First-principles data

formula  symmetry  case  method  remark  ω_max(Γ) [cm⁻¹]
FLaTe  #187  -  DFT-LDA  without LO-TO splitting  277
AlSb4Y3  #160  -  SevenNet-0 (machine-learned potential)  without LO-TO splitting  241
MnPt2Ti  #139  -  r²SCAN  without LO-TO splitting  264
Al4As4GaInP2  #8  -  r²SCAN  without LO-TO splitting  434
L12-ordered Au3Cu  -  [110], [001] shear strain component = +2.4%  HISS  without LO-TO splitting  160
FeMnNi  #107  -  GGA-PBEsol  doubtful; without LO-TO splitting  283
GaHfNi6  #123  -  GGA-PBEsol  without LO-TO splitting  269
cubic antiperovskite Ca3GeO  -  +0.75% axial strain in the [001] direction  r²SCAN  without LO-TO splitting  349
Al4As2NSb  #82  -  GGA-PBEsol  without LO-TO splitting  555
Al3CuNbTi  #160  -  r²SCAN  without LO-TO splitting  546
ZrPt6Si4  P-6m2  on the lattice of ZrNi6Si4  r²SCAN  without LO-TO splitting  646
MoSi2-type AlAu2  #139  +1% (110) biaxial strain  PET-OMAD-S (machine-learned potential)  without LO-TO splitting  216
Au4ScSn  #191  -  PET-OMat-S (machine-learned potential)  without LO-TO splitting  197
Hf2InN  #166  -  MACE-MPA-0 (machine-learned potential)  without LO-TO splitting  353
AlCd2CuS4  #82  -  r2SCAN+D4  without LO-TO splitting  442
AlGa5P6  #156  -  r²SCAN  without LO-TO splitting  461
MgBe4S2Se3  Imm2  -  r²SCAN  without LO-TO splitting  604
AuLaO2  #166  (0001) biaxial strain, ε∥ = +1.5%, ε⊥ = 0  BLYP  without LO-TO splitting  557
AlO4V  #216  -1% (001) biaxial strain  CHGNet 0.3.0 (machine-learned potential)  without LO-TO splitting  955
Ge2LaNbO6  #146  -  r2SCAN+rVV10  without LO-TO splitting  706
Cd3Se7Zn4  #160  -  SevenNet-l3i5 (machine-learned potential)  without LO-TO splitting  207
KNbCl6  R-3  at 8 GPa  GGA-PBEsol  without LO-TO splitting  401
As7BGa5In  #160  -1.5% axial strain in the [0001] direction  r²SCAN  without LO-TO splitting  638
Se4SnZn3  #121  -  HSE  without LO-TO splitting  207
AlGaIn2Se4  #1  -1.6% (001) biaxial strain  r²SCAN  without LO-TO splitting  389
SrCuAsF  P4/nmm  +2.25% shear strain between [100] and [001]  HSE  without LO-TO splitting  284
Ca2PtSe  #166  -  PET-OMat-S+D3(BJ) (machine-learned potential)  without LO-TO splitting  254
BiCl6Tl  #149  -  r2SCAN+D3(BJ)  without LO-TO splitting  250
NbCoNiAl  F-43m  at 6 GPa  HSE  doubtful; without LO-TO splitting  320
O4Sr  #10  -  rVV10  without LO-TO splitting  1286
Ti2AlN  P63/mmc  +1% biaxial strain in the (0001) plane  r²SCAN  without LO-TO splitting  587
gamma-MoC  P-6m2  +2% biaxial strain in the (0001) plane, other dimensions held  HSE03  without LO-TO splitting  585